Calculated properties

* monoclinic hafnium oxide (space group P2$_1$/c), Hf-site Pd (Pd$_\text{Hf}$), charge +2, spin 1, about C1 symmetry, nucleus: Pd with 6 O at 1.94 to 2.10 Å, part of the defect, 2.0 Å from the atom with the most spin: r2SCAN on HSE06 geometries (remark: transition-metal guests' couplings missed their lab check; the orbital term is left out, and may be large) dipolar ¹⁰⁵Pd hyperfine coupling constant T (A∥ = A$_{iso}$ + 2T) 3.31 MHz